Simulation summary

Calculations on Sn on Si's site next to a vacancy of Si in diamond cubic Si [Fd-3m] (in its lowest form at each charge) with HSE06 yield a minimum eigenvalue of the elastic dipole tensor P(q = -1), electron chemical potential at the VBM (positive for a defect that expands the host) of -20.4 eV, an intermediate principal double-force moment of the defect (elastic dipole, positive = expansive), charge -1, Fermi level at the top of the valence band of -2.9 eV and a most positive principal value of the elastic dipole tensor for charge state -1, Fermi level pinned at the VBM (positive for an expansive defect) of 2.2 eV. With HSE06, we obtain for Mn on Si's site in 3C-SiC [F-43m] (in its lowest form at each charge) (remark: not checked against measurements) a minimum eigenvalue of the elastic dipole tensor P(q = -1), electron chemical potential at the VBM (positive for a defect that expands the host) of 2.4 eV, an intermediate principal double-force moment of the defect (elastic dipole, positive = expansive), charge -1, Fermi level at the top of the valence band of 9.7 eV and a most positive principal value of the elastic dipole tensor for charge state -1, Fermi level pinned at the VBM (positive for an expansive defect) of 9.7 eV. Calculations on interstitial Co in m-hafnium oxide (in its lowest form at each charge) with r2SCAN (remark: the supercell may bias an open shell's anisotropy; not checked against measurements) yield a minimum eigenvalue of the elastic dipole tensor P(q = +2), electron chemical potential at the VBM (positive for a defect that expands the host) of 1.0 eV, an intermediate principal double-force moment of the defect (elastic dipole, positive = expansive), charge +2, Fermi level at the top of the valence band of 7.5 eV and a most positive principal value of the elastic dipole tensor for charge state +2, Fermi level pinned at the VBM (positive for an expansive defect) of 12.1 eV. Calculations on N on O's site next to Si on Hf's site in HfZrO4 [Pc] (an ordered alloy, in its lowest form at each charge) with r2SCAN (remark: not checked against measurements) yield a minimum eigenvalue of the elastic dipole tensor P(q = +3), electron chemical potential at the VBM (positive for a defect that expands the host) of -8.3 eV, an intermediate principal double-force moment of the defect (elastic dipole, positive = expansive), charge +3, Fermi level at the top of the valence band of 0.0 eV and a most positive principal value of the elastic dipole tensor for charge state +3, Fermi level pinned at the VBM (positive for an expansive defect) of 2.4 eV. Calculations on a vanadium substitutional on Ti in anatase titanium dioxide (in its lowest form at each charge) with DD-r2SCAN (remark: not checked against measurements) yield a minimum eigenvalue of the elastic dipole tensor P(q = +1), electron chemical potential at the VBM (positive for a defect that expands the host) of -4.1 eV, an intermediate principal double-force moment of the defect (elastic dipole, positive = expansive), charge +1, Fermi level at the top of the valence band of -3.8 eV and a most positive principal value of the elastic dipole tensor for charge state +1, Fermi level pinned at the VBM (positive for an expansive defect) of -1.4 eV. Calculations on interstitial N in wurtzite GaN [P63mc] (in its lowest form at each charge) with DD-r2SCAN (remark: not checked against measurements) yield a lowest eigenvalue of the elastic dipole tensor in charge state 0 (positive for lattice expansion) of 10.9 eV, an intermediate eigenvalue of the elastic dipole tensor in charge state 0 (positive for lattice expansion) of 12.4 eV and a maximum eigenvalue of the elastic dipole tensor Pij for q = 0 (positive = expansive) of 23.0 eV. With HSE06, we obtain for the Ti–O complex (Ti_In–O_i) in bixbyite indium oxide (in its lowest form at each charge) (remark: not checked against measurements) a minimum eigenvalue of the elastic dipole tensor P(q = -1), electron chemical potential at the VBM (positive for a defect that expands the host) of -1.6 eV, an intermediate principal double-force moment of the defect (elastic dipole, positive = expansive), charge -1, Fermi level at the top of the valence band of 3.9 eV and a most positive principal value of the elastic dipole tensor for charge state -1, Fermi level pinned at the VBM (positive for an expansive defect) of 8.5 eV. Calculations on interstitial Cl in α-beryllium oxide (in the lowest form on its migration path) with HSE06 (remark: a rival form or path lies close; not checked against measurements) yield a minimum eigenvalue of the elastic dipole tensor P(q = -1), electron chemical potential at the VBM (positive for a defect that expands the host) of 34.2 eV, an intermediate principal double-force moment of the defect (elastic dipole, positive = expansive), charge -1, Fermi level at the top of the valence band of 36.3 eV and a most positive principal value of the elastic dipole tensor for charge state -1, Fermi level pinned at the VBM (positive for an expansive defect) of 47.1 eV. Calculations on interstitial H in zinc-blende ZnS [F-43m] (in its lowest form at each charge) with DD-r2SCAN (remark: not checked against measurements) yield a minimum eigenvalue of the elastic dipole tensor P(q = +1), electron chemical potential at the VBM (positive for a defect that expands the host) of 5.9 eV, an intermediate principal double-force moment of the defect (elastic dipole, positive = expansive), charge +1, Fermi level at the top of the valence band of 5.9 eV and a most positive principal value of the elastic dipole tensor for charge state +1, Fermi level pinned at the VBM (positive for an expansive defect) of 8.9 eV. Calculations on a P substitutional on Si in beta-silicon nitride [P63/m] (in its lowest form at each charge) with r2SCAN (remark: not checked against measurements) yield a minimum eigenvalue of the elastic dipole tensor P(q = -1), electron chemical potential at the VBM (positive for a defect that expands the host) of -5.0 eV, an intermediate principal double-force moment of the defect (elastic dipole, positive = expansive), charge -1, Fermi level at the top of the valence band of 3.7 eV and a most positive principal value of the elastic dipole tensor for charge state -1, Fermi level pinned at the VBM (positive for an expansive defect) of 10.9 eV. With DD-r2SCAN, we obtain for Sb on Zr's site in monoclinic ZrO2 [P21/c] (in its lowest form at each charge) (remark: not checked against measurements) a minimum eigenvalue of the elastic dipole tensor P(q = -1), electron chemical potential at the VBM (positive for a defect that expands the host) of 10.8 eV, an intermediate principal double-force moment of the defect (elastic dipole, positive = expansive), charge -1, Fermi level at the top of the valence band of 11.8 eV and a most positive principal value of the elastic dipole tensor for charge state -1, Fermi level pinned at the VBM (positive for an expansive defect) of 16.7 eV. With r2SCAN, we obtain for interstitial Ge in cubic Y2O3 [Ia-3] (in the lowest form on its migration path) (remark: not checked against measurements) a minimum eigenvalue of the elastic dipole tensor P(q = +4), electron chemical potential at the VBM (positive for a defect that expands the host) of 19.1 eV, an intermediate principal double-force moment of the defect (elastic dipole, positive = expansive), charge +4, Fermi level at the top of the valence band of 20.8 eV and a most positive principal value of the elastic dipole tensor for charge state +4, Fermi level pinned at the VBM (positive for an expansive defect) of 24.0 eV. Calculations on As on Ge's site next to interstitial H in rutile GeO2 [P42/mnm] (in its lowest form at each charge) with HSE06 (remark: the pair may not be bound; not checked against measurements) yield a minimum eigenvalue of the elastic dipole tensor P(q = +2), electron chemical potential at the VBM (positive for a defect that expands the host) of 2.0 eV, an intermediate principal double-force moment of the defect (elastic dipole, positive = expansive), charge +2, Fermi level at the top of the valence band of 2.2 eV and a most positive principal value of the elastic dipole tensor for charge state +2, Fermi level pinned at the VBM (positive for an expansive defect) of 9.0 eV. Calculations on an O vacancy in wurtzite zinc oxide (in its lowest form at each charge) with HSE06 (remark: not checked against measurements) yield a lowest eigenvalue of the elastic dipole tensor in charge state 0 (positive for lattice expansion) of -7.2 eV, an intermediate eigenvalue of the elastic dipole tensor in charge state 0 (positive for lattice expansion) of -7.2 eV and a maximum eigenvalue of the elastic dipole tensor Pij for q = 0 (positive = expansive) of -6.8 eV. Calculations on interstitial Cl in monoclinic gallium oxide (in the lowest form on its migration path) with PBEsol (remark: a rival form or path lies close; not checked against measurements) yield a minimum eigenvalue of the elastic dipole tensor P(q = -1), electron chemical potential at the VBM (positive for a defect that expands the host) of 14.3 eV, an intermediate principal double-force moment of the defect (elastic dipole, positive = expansive), charge -1, Fermi level at the top of the valence band of 18.5 eV and a most positive principal value of the elastic dipole tensor for charge state -1, Fermi level pinned at the VBM (positive for an expansive defect) of 22.9 eV. With PBEsol, we obtain for the Ta–vacancy complex (Ta_Ru–V_Ru) in hcp ruthenium (in the lowest form on its migration path) (remark: a rival form or path lies close; this method missed its lab check) a lowest eigenvalue of the elastic dipole tensor (positive for lattice expansion) of -3.0 eV, a second-largest principal component of the elastic dipole tensor (positive if the defect expands the lattice) of -1.4 eV and a largest eigenvalue of the defect force-dipole tensor (positive when the defect expands the lattice) of 2.6 eV. Calculations on a Pt substitutional on Ga in InGaZnO4 (IGZO) [P2/m] (with its cations ordered, in its lowest form at each charge) with r2SCAN (remark: not checked against measurements) yield a minimum eigenvalue of the elastic dipole tensor P(q = +1), electron chemical potential at the VBM (positive for a defect that expands the host) of 2.5 eV, an intermediate principal double-force moment of the defect (elastic dipole, positive = expansive), charge +1, Fermi level at the top of the valence band of 9.3 eV and a most positive principal value of the elastic dipole tensor for charge state +1, Fermi level pinned at the VBM (positive for an expansive defect) of 11.8 eV. With DD-r2SCAN, we obtain for the vacancy–vacancy complex (V_O–V_O) in θ-alumina [C2/m] (in its lowest form at each charge) (remark: not checked against measurements) a minimum eigenvalue of the elastic dipole tensor P(q = +2), electron chemical potential at the VBM (positive for a defect that expands the host) of -2.1 eV, an intermediate principal double-force moment of the defect (elastic dipole, positive = expansive), charge +2, Fermi level at the top of the valence band of 1.8 eV and a most positive principal value of the elastic dipole tensor for charge state +2, Fermi level pinned at the VBM (positive for an expansive defect) of 7.7 eV. With HSE06, we obtain for the vacancy–H complex (V_As–H_i) in zinc-blende aluminum arsenide [F-43m] (in its lowest form at each charge) (remark: not checked against measurements) a lowest eigenvalue of the elastic dipole tensor in charge state 0 (positive for lattice expansion) of -13.4 eV, an intermediate eigenvalue of the elastic dipole tensor in charge state 0 (positive for lattice expansion) of -11.4 eV and a maximum eigenvalue of the elastic dipole tensor Pij for q = 0 (positive = expansive) of -0.1 eV. With HSE06, we obtain for a substitutional In atom in C (carbon) [Fd-3m] (in its lowest form at each charge) a lowest eigenvalue of the elastic dipole tensor in charge state 0 (positive for lattice expansion) of 39.0 eV, an intermediate eigenvalue of the elastic dipole tensor in charge state 0 (positive for lattice expansion) of 50.7 eV and a maximum eigenvalue of the elastic dipole tensor Pij for q = 0 (positive = expansive) of 50.7 eV. Calculations on interstitial Ru in w-aluminum nitride (in the lowest form on its migration path) with HSE06 (remark: a rival form or path lies close; not checked against measurements) yield a minimum eigenvalue of the elastic dipole tensor P(q = +2), electron chemical potential at the VBM (positive for a defect that expands the host) of 11.6 eV, an intermediate principal double-force moment of the defect (elastic dipole, positive = expansive), charge +2, Fermi level at the top of the valence band of 11.6 eV and a most positive principal value of the elastic dipole tensor for charge state +2, Fermi level pinned at the VBM (positive for an expansive defect) of 19.1 eV. With DD-r2SCAN, we obtain for the N–vacancy complex (N_O–V_O) in alpha-quartz silica [P3221] (in its lowest form at each charge) (remark: not checked against measurements) a minimum eigenvalue of the elastic dipole tensor P(q = -1), electron chemical potential at the VBM (positive for a defect that expands the host) of -5.6 eV, an intermediate principal double-force moment of the defect (elastic dipole, positive = expansive), charge -1, Fermi level at the top of the valence band of 0.3 eV and a most positive principal value of the elastic dipole tensor for charge state -1, Fermi level pinned at the VBM (positive for an expansive defect) of 3.9 eV. With HSEsol, we obtain for the vacancy–vacancy complex (V_Mg–V_Mg) in rock-salt magnesium oxide (in its lowest form at each charge) (remark: the supercell may bias an open shell's anisotropy; not checked against measurements) a minimum eigenvalue of the elastic dipole tensor P(q = -2), electron chemical potential at the VBM (positive for a defect that expands the host) of 2.4 eV, an intermediate principal double-force moment of the defect (elastic dipole, positive = expansive), charge -2, Fermi level at the top of the valence band of 7.5 eV and a most positive principal value of the elastic dipole tensor for charge state -2, Fermi level pinned at the VBM (positive for an expansive defect) of 11.2 eV. Calculations on a vacancy of In next to interstitial H in CuAu-I ordered InGaAs2 [P-4m2] (an ordered alloy, in its lowest form at each charge) with HSE06 (remark: not checked against measurements) yield a minimum eigenvalue of the elastic dipole tensor P(q = -2), electron chemical potential at the VBM (positive for a defect that expands the host) of -10.4 eV, an intermediate principal double-force moment of the defect (elastic dipole, positive = expansive), charge -2, Fermi level at the top of the valence band of -8.8 eV and a most positive principal value of the elastic dipole tensor for charge state -2, Fermi level pinned at the VBM (positive for an expansive defect) of -1.9 eV. Calculations on interstitial Cl in cubic gallium arsenide (in the lowest form on its migration path) with HSE06 (remark: a rival form or path lies close; the same calculation in r2SCAN missed its lab check) yield a minimum eigenvalue of the elastic dipole tensor P(q = +1), electron chemical potential at the VBM (positive for a defect that expands the host) of 6.6 eV, an intermediate principal double-force moment of the defect (elastic dipole, positive = expansive), charge +1, Fermi level at the top of the valence band of 6.7 eV and a most positive principal value of the elastic dipole tensor for charge state +1, Fermi level pinned at the VBM (positive for an expansive defect) of 22.7 eV. With RPBE, we obtain for a Pd substitutional on Al in khatyrkite (copper dialuminide) (remark: not checked against measurements) a lowest eigenvalue of the elastic dipole tensor (positive for lattice expansion) of -4.8 eV, a second-largest principal component of the elastic dipole tensor (positive if the defect expands the lattice) of -0.9 eV and a largest eigenvalue of the defect force-dipole tensor (positive when the defect expands the lattice) of 1.5 eV. Calculations on a Sb substitutional on Ni in B31 nickel monosilicide with PBEsol (remark: not checked against measurements) yield a lowest eigenvalue of the elastic dipole tensor (positive for lattice expansion) of 15.8 eV, a second-largest principal component of the elastic dipole tensor (positive if the defect expands the lattice) of 21.6 eV and a largest eigenvalue of the defect force-dipole tensor (positive when the defect expands the lattice) of 24.8 eV. With r2SCAN, we obtain for Pd on Co's site in B20 CoSi [P213] (remark: not checked against measurements) a lowest eigenvalue of the elastic dipole tensor (positive for lattice expansion) of 8.8 eV, a second-largest principal component of the elastic dipole tensor (positive if the defect expands the lattice) of 8.8 eV and a largest eigenvalue of the defect force-dipole tensor (positive when the defect expands the lattice) of 11.5 eV. Calculations on interstitial Sn in cuprite (cuprous oxide) (in the lowest form on its migration path) with r2SCAN (remark: a rival form or path lies close; not checked against measurements) yield a minimum eigenvalue of the elastic dipole tensor P(q = +2), electron chemical potential at the VBM (positive for a defect that expands the host) of 15.1 eV, an intermediate principal double-force moment of the defect (elastic dipole, positive = expansive), charge +2, Fermi level at the top of the valence band of 16.6 eV and a most positive principal value of the elastic dipole tensor for charge state +2, Fermi level pinned at the VBM (positive for an expansive defect) of 18.5 eV. With RPBE, we obtain for a S substitutional on N in θ-tantalum nitride [P-6m2] (remark: not checked against measurements) a lowest eigenvalue of the elastic dipole tensor (positive for lattice expansion) of 18.0 eV, a second-largest principal component of the elastic dipole tensor (positive if the defect expands the lattice) of 18.0 eV and a largest eigenvalue of the defect force-dipole tensor (positive when the defect expands the lattice) of 19.6 eV. Calculations on interstitial F in Mo (molybdenum) [Im-3m] (in the lowest form on its migration path) with r2SCAN (remark: the same calculation in PBEsol missed its lab check) yield a lowest eigenvalue of the elastic dipole tensor (positive for lattice expansion) of 20.0 eV, a second-largest principal component of the elastic dipole tensor (positive if the defect expands the lattice) of 20.0 eV and a largest eigenvalue of the defect force-dipole tensor (positive when the defect expands the lattice) of 20.4 eV. With DD-r2SCAN, we obtain for the Al–vacancy complex (Al_La–V_O) in hexagonal lanthanum oxide [P-3m1] (in its lowest form at each charge) (remark: not checked against measurements) a lowest eigenvalue of the elastic dipole tensor in charge state 0 (positive for lattice expansion) of -8.9 eV, an intermediate eigenvalue of the elastic dipole tensor in charge state 0 (positive for lattice expansion) of -8.0 eV and a maximum eigenvalue of the elastic dipole tensor Pij for q = 0 (positive = expansive) of 2.6 eV.